Computed values

CrMoNi6 (space group Pmm2) by SCAN (remark: doubtful: it includes the strain energy of another functional's geometry) -> heat of formation 0.0 eV/atom
MnFeNi₆ (space group #123) by SevenNet-l3i5 (machine-learned potential) -> heat of formation -0.1 eV/atom
Au₂CuInSb (space group #156) by r²SCAN -> heat of formation 0.0 eV/atom
ZrGeO4 (space group I-4m2) by r²SCAN -> heat of formation -2.6 eV/atom
Cu₇Co (space group #47) by PET-OMat-S (machine-learned potential) -> heat of formation 0.1 eV/atom
Ga₇AlAs₆Sb₂ (space group #6) by MACE-MPA-0 (machine-learned potential) -> heat of formation -0.3 eV/atom
Ti₃Co₃Ge₂Si (space group #174) by RPBE (remark: doubtful: it includes the strain energy of another functional's geometry) -> heat of formation -0.6 eV/atom
ordered Sn₀.₁₂₅Ge₀.₈₇₅ (space group #38) by r²SCAN -> heat of formation 0.1 eV/atom
PtAg₃ (space group #58) by GGA-PBE -> heat of formation 0.0 eV/atom
TiMoN (space group #5) by GGA-PBEsol -> heat of formation -1.0 eV/atom
tantalum monocarbide (TaC) (space group #186), initial symmetry P63mc, configuration 1 by GGA-PBE (remark: doubtful: it includes the strain energy of another functional's geometry) -> heat of formation -0.1 eV/atom; vs experiment: TaC (Fm-3m): formation enthalpy = -143.6 kJ/mol, or -0.7442 eV/atom (298 K)
SnGe2S3 (space group P-3m1) by GGA-PBE -> heat of formation -0.3 eV/atom